germanium(II) selenide (GeSe), two-dimensional crystal, in-plane εxx = εyy = +0.8%; PW91; ionization potential (IP) 4.7 eV
CrMoN2 (P3m1); PET-OMat-S (machine-learned potential); V/N 9 Å3/atom
aluminum orthotantalate (AlTaO4) (P2/c); GGA-PBEsol; low-frequency dielectric constant 19
Mo3FeN4 (P2/m); MACE-MPA-0 (machine-learned potential); bulk modulus B0 348 GPa